Computed values

* Mn₄WN₅ [I-4]: r2SCAN average volume per atom 12.1 Å^3/atom
* V₂Ni₃Be [P6₃/mmc]: r2SCAN average volume per atom 11.1 Å^3/atom
* CuFeF₅ [P2/m]: PBE computed band gap Eg 0.77 eV
* PdV₄S₈ [I-4m2]: r2SCAN largest site-resolved magnetic moment 1.36 μB, magnetization 0.31 T, unsigned degree of spin polarisation at EF 12 %, energy change from FM to the most stable non-FM ordering 6 meV per magnetic atom
* Be₃MnTe₄ [I-42m]: HSE06 average volume per atom 24.7 Å^3/atom
* Ca₂ReGeC [Pnma]: PBE average volume per atom 23.3 Å^3/atom
* BaCu₂O₂ [Cmcm]: r2SCAN computed band gap Eg 2.01 eV
* Pt₂ZnGa₃ [P-4m2]: r2SCAN formation energy from the elements -0.58 eV atom⁻¹
* Cs2S [Pnma]: r2SCAN mass per unit volume 4.05 g/cm^3, energy relative to competing phases 5 meV/atom, atomisation energy per atom 2.66 eV atom⁻¹; vs experimental value: density = 4.19 g/cm³ (direct density measurement), cohesive energy = 188.6 kcal/mol (experimental atomization energy per formula unit)
* CeCu₂Al₇ [Amm2]: PBE formation energy from the elements -0.23 eV atom⁻¹
* Ca₂CrO₃ [Immm]: r2SCAN net magnetization 0.00 Bohr magnetons per atom
* CsInF₄ [P4/mmm]: PBE mass per unit volume 4.29 g/cm^3, energy relative to competing phases -19 meV/atom, atomisation energy per atom 3.92 eV atom⁻¹